With r2SCAN+rVV10, we obtain for initially clean Rh(111) after adsorption of 16.1 S atoms per nm² (0.75 nm² supercell) (remark: a rebuilt layer, which a real surface needn't reach; from a provisional projection; r2SCAN+rVV10's magnetism here may be an artefact) a mean ICOHP of the intact back bonds to Rh before the modification (lifted surface Rh bonded to 3 S of the added atoms) of -1.31 eV and a mean ICOHP of the intact back bonds to Rh after the modification (lifted surface Rh bonded to 3 S of the added atoms) of -0.77 eV.